Calculated properties

elementary step AlH(CH3)2* → AlH(CH3)* + CH3* on θ-CuAl2(001) (Al termination) precovered with 2.2 hexafluoroacetylacetonate (hfac) per nm², 1.83 nm² cell, hfac: hexafluoroacetylacetonate by optB88-vdW//rev-vdW-DF2 (remark: the same calculation in rev-vdW-DF2 missed its lab check on clean surfaces' barriers; the layer rearranges into a lower form than its reference; the surface itself rearranges; counts from the reactant's rearranged layer; the search may have missed a lower arrangement of the layer) -> reverse reaction barrier with respect to separately adsorbed products 0.63 eV
the reaction AlH(CH3)2* → AlH(CH3)* + CH3* on Al-terminated Al3Ti(110) precovered with 10.0 Cl per nm², 1.4 nm² cell by optB88-vdW//rev-vdW-DF2 (remark: the same calculation in rev-vdW-DF2 missed its lab check on clean surfaces' barriers; the surface itself rearranges; the layer rearranges into a lower form than its reference; an adsorbed state may be short-lived; the layer has a lower arrangement that the search missed; may include a further rebuilding of the surface; only an estimate, as no saddle converged) -> reverse reaction barrier with respect to separately adsorbed products 0.07 eV
reaction SiH2I2* → SiH2I* + I* on Si-terminated PtSi(011) (axes b < a < c) precovered with 3.8 CH3 per nm², slab cell with a surface area of 1.58 nm² by RPBE//rev-vdW-DF2 -> reverse reaction barrier with respect to separately adsorbed products 1.88 eV, TS energy vs. gas-phase reactant 0.70 eV
reaction Si3H8* → SiH3SiH2* + SiH3* on Ni-terminated δ-Ni2Si(100) (axes b < a < c) precovered with 5.7 Cl per nm², slab cell with a surface area of 1.05 nm² by RPBE//rev-vdW-DF2 (remark: the layer rearranges into a higher form than its reference, and a lower one may exist; an adsorbate has partly split; only an estimate, as no saddle converged) -> reverse reaction barrier with respect to separately adsorbed products 1.83 eV
decomposition of adsorbed CH3C(CH3)CH3 to adsorbed CH3C(CH2)CH3 and adsorbed H on silicon-terminated tetragonal WSi2(112) with 14.5 extra silicon atoms preadsorbed per square nanometer, slab cell with a surface area of 1.24 nm² by optB88-vdW//rev-vdW-DF2 (remark: the same calculation in rev-vdW-DF2 missed its lab check on clean surfaces' barriers; the surface itself rearranges; an adsorbed state may be short-lived; the layer rearranges into a lower form than its reference; the search may have missed a lower arrangement of the layer) -> reverse reaction barrier with respect to separately adsorbed products 2.67 eV
decomposition of SiH4* to SiH3* + H* over Ni/Si-terminated NiSi(111) in the presence of coadsorbed CH2CHCH2 (1.7 nm⁻²), slab cell with a surface area of 1.16 nm² by r2SCAN+rVV10//rev-vdW-DF2 (remark: the same calculation in rev-vdW-DF2 missed its lab check on clean surfaces' barriers) -> reverse reaction barrier with respect to separately adsorbed products 1.37 eV, TS energy vs. gas-phase reactant -0.31 eV
decomposition of SiH4* to SiH3* + H* over Co/Si-terminated CoSi(100) in the presence of coadsorbed CO (3.4 nm⁻²), slab cell with a surface area of 1.17 nm² by optB88-vdW//rev-vdW-DF2 (remark: the same calculation in rev-vdW-DF2 missed its lab check on clean surfaces' barriers) -> reverse reaction barrier with respect to separately adsorbed products 0.45 eV, TS energy vs. gas-phase reactant -0.89 eV
reaction H2* → 2 H* on Cl-precovered (8.8 nm⁻²), Al/Ir-terminated IrAl(110), slab cell with a surface area of 1.02 nm² by rev-vdW-DF2 (remark: this method missed its lab check on clean surfaces' barriers; the surface itself rearranges; the barrier may be too low, as DFT didn't follow the whole path) -> reverse reaction barrier with respect to separately adsorbed products 1.82 eV
SiH2Cl2(ads) → SiH2Cl(ads) + Cl(ads) over Si-precovered (14.4 per nm²) Ru/Si-terminated RuSi(110) of the CsCl type, slab cell with a surface area of 0.97 nm² by rev-vdW-DF2 (remark: this method missed its lab check on clean surfaces' barriers; the surface itself rearranges) -> reverse reaction barrier with respect to separately adsorbed products 1.37 eV
CH3CH2I* → CH2CH2I* + H* on Mo(110) already carrying 5.3 × 10¹⁴ I adatoms/cm², slab cell with a surface area of 1.12 nm² by rev-vdW-DF2 (remark: this method missed its lab check on clean surfaces' barriers; the layer rearranges into a higher form than its reference, and a lower one may exist; the barrier may be too high, as the path starts above the reactants' lowest state; the saddle is mainly another motion than the bond's breaking; further bonds break past the saddle) -> reverse reaction barrier with respect to separately adsorbed products 0.13 eV
transfer of one hydrogen atom from AlH(CH3)2* to the surface, leaving Al(CH3)2*, on Cl-modified RhAl(110) (Al/Rh-terminated, 5.9 preadsorbed Cl/nm²), slab cell with a surface area of 1.01 nm² by optB88-vdW//rev-vdW-DF2 (remark: the same calculation in rev-vdW-DF2 missed its lab check on clean surfaces' barriers; the layer rearranges into a higher form than its reference, and a lower one may exist) -> reverse reaction barrier with respect to separately adsorbed products 0.15 eV, TS energy vs. gas-phase reactant -2.04 eV
Si2H6(ad) → 2 SiH3(ad) on Si-terminated Mo3Si(110), precovered with 7.4 Br per nm², slab cell with a surface area of 1.35 nm² by r2SCAN+rVV10//rev-vdW-DF2 (remark: the same calculation in rev-vdW-DF2 missed its lab check on clean surfaces' barriers; the layer rearranges into a higher form than its reference, and a lower one may exist; an adsorbed state may be short-lived; the saddle has no imaginary mode on a rigid slab; the saddle is mainly another motion than the bond's breaking) -> reverse reaction barrier with respect to separately adsorbed products 2.67 eV
dissociation of Ru(C6H6)(chd)* into Ru(cyclo[CCHCHCHCHCH])(chd)* and H* on Ru(0001) predosed with 7.5 CO per nm², 1.59 nm² cell, chd: 1,3-cyclohexadiene by r2SCAN+rVV10//rev-vdW-DF2 (remark: the same calculation in rev-vdW-DF2 missed its lab check on clean surfaces' barriers; an adsorbate's ring lies on the surface, and has nearly left its metal) -> reverse reaction barrier with respect to separately adsorbed products 2.79 eV
decomposition of Ir(CO)* to Ir* + CO* on Si-terminated IrSi(011), axes b < a < c, pre-dosed with 15.3 Si per nm², slab cell with a surface area of 1.57 nm² by rev-vdW-DF2 (remark: this method missed its lab check on clean surfaces' barriers; the surface itself rearranges; an adsorbed state may be short-lived; the barrier may be far too high, as the path may not begin at the reactant's lowest pose; the layer is metastable; only an estimate, as no saddle converged) -> reverse reaction barrier with respect to separately adsorbed products 0.25 eV
the reaction AlH(CH3)2* → AlH(CH3)* + CH3* on Al-terminated γ-TiAl(110) precovered with 4.4 N(CH3)2 per nm², 1.37 nm² cell by r2SCAN+rVV10//rev-vdW-DF2 (remark: the same calculation in rev-vdW-DF2 missed its lab check on clean surfaces' barriers; the layer rearranges into a higher form than its reference, and a lower one may exist; only an estimate, as no saddle converged; the slab's lower magnetic state isn't used; further bonds break past the saddle) -> reverse reaction barrier with respect to separately adsorbed products 1.53 eV, TS energy vs. gas-phase reactant -0.40 eV